VCrSe2 in C2/m (+2% biaxial strain in the (001) plane) was studied in GGA-PBE, where its largest Se–ligand distance in the first coordination shell equals 2.699 Å and its (001) out-of-plane strain equals -2.059 %.

Ba3HfSn2O9 in P4/mmm was studied in SevenNet-l3i5 (machine-learned potential), where its C44 equals 89.94 GPa, its νH equals 0.236, its longitudinal wave velocity of the polycrystalline aggregate equals 6.079 km/s, its polycrystalline shear wave velocity equals 3.572 km/s and its θD^el equals 480.8 K.

Within HSE06@PBE, a sheet of GaSe is found to have an electron affinity χ of 3.69 eV.

GeBiSbTe4 in P2/m ((100) biaxial strain, ε = +3%) was studied in HSEsol (remark: doubtful: the step to a band edge, which was taken from another method's bands, may not hold here), where its theoretical energy gap equals 0.00 eV. Measurements on unstrained GeBiSbTe4 (trigonal, R-3m) find a band gap of 0.2 eV.

A sheet of CdI2 (-3% biaxial strain in its plane) was studied in SevenNet-0 (machine-learned potential) (remark: without LO-TO splitting), where its highest optical phonon frequency at Γ equals 127 1/cm.

NbWSe4 in P-6m2 (-2.4% biaxial strain in the (0001) plane) was studied in PBE+D3(BJ), where its lowest ω_opt(Γ) (< 0 if imaginary) equals 27.55 1/cm.

Within HSE06@PBE, SnHfO2S in P4/mmm is found to have a theoretical energy gap of 1.25 eV.

fluorite CaF2 was studied in GGA-PBEsol, where its harmonic average of the effective mass of holes over crystal directions equals 1.899 m0.